Computed values

formula; case; method; remark; result
amorphous In-Ga-Zn-O (In:Ga:Zn = 2:1:2); "O atom (bonded to 1 Ga and 3 Zn; 3.97 Å from the defect) at an O vacancy holding one H (charge +1; as H on metal; the missing O was bonded to 1 In and 3 Zn; nearest metals Zn at 1.9 Å, Zn at 2.3 Å, Zn at 2.5 Å, In at 2.8 Å and Zn at 3.8 Å)"; HSE06 on r²SCAN geometries; "such values missed their lab check; a learned potential made the glass"; ¹⁷O quadrupolar coupling constant C_Q 1.74 MHz
amorphous In-Ga-Zn-O (In:Ga:Zn = 2:3:1); O atom (bonded to 1 In, 1 Ga and 2 Zn at 1.84 to 2.19 Å), pristine, quenched model 7; DFT (r2SCAN); "such values missed their lab check; a learned potential made the glass"; "¹⁷O quadrupolar coupling constant C_Q -4.90 MHz; EFG asymmetry parameter η 0.33"